Calculations on a (110) film of Mg2AuAg (about 9 Å thick, with Cd for the outermost Ag) with HSE06 (remark: doubtful) yield a density of states within about 0.2 eV of the Fermi energy of 0.274 states/eV per atom.

With PBEsol, we obtain for a Cu3Ti(1 0 0) slab in Pmmn (4.3 Å thick film) a density of states within about 0.2 eV of the Fermi energy of 1.032 states/eV per atom.

With HISS, we obtain for the (100) surface of Mg2HfGa5 in I4/mmm (8.0 Å film) a density of states within about 0.2 eV of the Fermi energy of 0.398 states/eV per atom.

Calculations on a nanosheet of Cr3TiTe8 in R-3m (number of layers: 2) with rev-vdW-DF2 yield a density of states within about 0.2 eV of the Fermi energy of 0.470 states/eV per atom, a spin polarisation of the electronic states near the Fermi level of 44.60 % and a maximum local spin moment of 2.634 μB.

With r2SCAN, we obtain for a (11-20)-oriented slab of Al2PtCa (with a thickness of about 9 Å, orientation given in the ordered crystal's own axes) a density of states within about 0.2 eV of the Fermi energy of 0.424 states/eV per atom.

Calculations on the (111) surface of MgPt3 in Pm-3m (6.8 Å film) with HSE06 yield a density of states within about 0.2 eV of the Fermi energy of 0.788 states/eV per atom.

With rev-vdW-DF2, we obtain for a RhMoZr2(1 1 0) slab in Fm-3m (6.9 Å thick film) a density of states within about 0.2 eV of the Fermi energy of 1.207 states/eV per atom.

With PBEsol, we obtain for an Al3Fe2(0 0 1) slab in I4/mmm (14.2 Å thick film) a density of states within about 0.2 eV of the Fermi energy of 0.820 states/eV per atom and a maximum local spin moment of 0.000 μB.

With HSE06, we obtain for Cu2AuPd2 in C2/m a density of states within about 0.2 eV of the Fermi energy of 0.224 states/eV per atom.

With PBEsol, we obtain for an Al3Ca2(1 0 0) slab in Fdd2 (10.1 Å thick film) a density of states within about 0.2 eV of the Fermi energy of 0.758 states/eV per atom.

With r2SCAN, we obtain for TaTi2C2N in P-3m1 a density of states within about 0.2 eV of the Fermi energy of 0.335 states/eV per atom.

Calculations on the (001) surface of Ca3Zn2Si4 in C2/m (16.2 Å film) with LDA yield a density of states within about 0.2 eV of the Fermi energy of 0.434 states/eV per atom.

With r²SCAN+SOC, we obtain for an AlRu2La2(1 0 0) slab in Immm (4.0 Å thick film) a density of states within about 0.2 eV of the Fermi energy of 0.724 states/eV per atom.

With PBEsol, we obtain for a chromium metal(0 0 1) slab in Pm-3n (6.2 Å thick film) a density of states within about 0.2 eV of the Fermi energy of 1.187 states/eV per atom.

With r2SCAN, we obtain for ZrTi4Mn in C2/m a density of states within about 0.2 eV of the Fermi energy of 0.765 states/eV per atom.

With BLYP, we obtain for Zn2Ca3Sr in P4mm a density of states within about 0.2 eV of the Fermi energy of 0.728 states/eV per atom.

Calculations on a BiSc5(0 1 0) slab in Cmmm (7.0 Å thick film) with HSE06 yield a density of states within about 0.2 eV of the Fermi energy of 1.578 states/eV per atom.

Calculations on a (010)-oriented slab of ZrAuInTe3 (~8 Å thick, indexed on the ordered crystal's axes, outermost In replaced by Ag) with HSE12s yield a density of states within about 0.2 eV of the Fermi energy of 0.118 states/eV per atom.

Calculations on a nanosheet of ReMo4S8Se2 in Cm (number of layers: 2) with TASK (remark: doubtful: the average over energy may be far from the value at the Fermi level itself, and can even change the other way) yield a density of states within about 0.2 eV of the Fermi energy of 0.473 states/eV per atom.

Calculations on Au3Zr2Mg in P4/mmm with vdW-DF3-opt2 yield a density of states within about 0.2 eV of the Fermi energy of 0.770 states/eV per atom.

Calculations on the (100) surface of Sr2Pd in I4/mcm (3.7 Å film) with r2SCAN yield a density of states within about 0.2 eV of the Fermi energy of 0.556 states/eV per atom.

With optB88-vdW, we obtain for RhMnHf2 in P4/mmm a density of states within about 0.2 eV of the Fermi energy of 0.257 states/eV per atom.

Calculations on the (11-20) surface of Ca4Ag2ZnGa in R-3m (5.1 Å film) with PBEsol yield a density of states within about 0.2 eV of the Fermi energy of 0.815 states/eV per atom.

With r2SCAN, we obtain for an AgLa6Mg5(1 0 0) slab in Cmmm (8.2 Å thick film) a density of states within about 0.2 eV of the Fermi energy of 1.054 states/eV per atom.